Simulation summary

1. HfZrTaO6 (Cmmm): DFT-PBEsol theoretical band gap 0.00 eV
2. HfNbTaTiC4 (P-1), -0.8% biaxial strain in the (100) plane: HSE12 theoretical band gap 0.00 eV
3. Kr (R-3m): DD-r²SCANH theoretical band gap 12.18 eV [experiment: Kr (solid): band gap 11.6 eV (between occupied and unoccupied single-particle bands)]
4. Hf2N2O (C2/m): rMGGAC theoretical band gap 2.57 eV
5. Fe5Ga2Si (I4/mmm), -0.75% biaxial strain in the (001) plane: DFT-r2SCAN theoretical band gap 0.00 eV
6. CsPbInCl6 (P312), +0.75% biaxial strain in the (0001) plane: DSH theoretical band gap 6.41 eV
7. MnIrO4 (P2/m), -2% biaxial strain in the (100) plane: mBEEF (remark: doubtful) theoretical band gap 0.00 eV
8. Ga4Al4Se7S (P3m1), at 4.5 GPa: r²SCAN+rVV10 theoretical band gap 1.01 eV